Simulation summary

Calculations on the neutral point defect Al_Ru (next to 8 Al, 3 Ni and 3 Ru) in Al6Ni3CoRu2 (P3m1, trigonal) (48-atom cell) with r²SCAN yield a density of states within about 0.4 eV of the Fermi energy of 0.419 states/eV per atom.

With HSE, we obtain for Hf2VRh5 (Pbam) a density of states within about 0.4 eV of the Fermi energy of 0.438 states/eV per atom.